Simulation summary

Zn₄O₃S(001) surface (space group #121), terminated by a half-occupied layer of Zn over OS, from the bulk band edges; DFT-r2SCAN; electron affinity χ: 4.4 eV
Sc₂GeO₅(101̄) surface (space group #15), terminated by O over ScO, from the bulk band edges; DFT-r2SCAN; electron affinity χ: 2.9 eV
Y₂Cs₃Br₉(011̄2) surface (space group #167), terminated by Br over Cs, from the bulk band edges; DFT-HSE06; electron affinity χ: 2.5 eV
BaPt4As6 (space group C2/c), (001) surface, ending in half a plane of BaPt2 over As, from the bulk band edges; DFT-r2SCAN; electron affinity χ: 3.5 eV
ZnCu₂SiSe₂S₂(001) surface (space group #5), terminated by a half-occupied layer of Zn over Se, from the bulk band edges; DFT-r2SCAN; electron affinity χ: 3.9 eV
IrSr₃O₆(112̄0) surface (space group #148), terminated by O (out of SrO₂) over 2 Sr, from the bulk band edges; DFT-r2SCAN; electron affinity χ: 2.8 eV
Ce₂NCl₃(010) surface (space group #72), terminated by Cl over Ce, from the bulk band edges; r²SCAN+U; electron affinity χ: 3.2 eV
InAl11O17 (space group P63/mmc), (0001) surface, ending in half a plane of InO over Al, from the bulk band edges; DFT-r2SCAN; electron affinity χ: 1.8 eV
LiMg2RuH7 (space group P63/mmc), (10-11) surface, ending in MgH3 (out of LiMgH3) over H (out of MgH2), Ru, MgH (out of MgH2) and LiMgH3, from the bulk band edges; DFT-HSE06; electron affinity χ: 1.8 eV
Pd₂BaO₃(001) surface (space group #141), terminated by a half-occupied layer of Pd over BaO₃, from the bulk band edges; DFT-r2SCAN; electron affinity χ: 2.9 eV
YBO₂Se(130) surface (space group #36), terminated by Se over O, from the bulk band edges; DFT-HSE06; electron affinity χ: 3.3 eV
Hg₂MgS₃(100) surface (space group #36), terminated by HgS over MgS, from the bulk band edges; r²SCAN+rVV10; electron affinity χ: 5.0 eV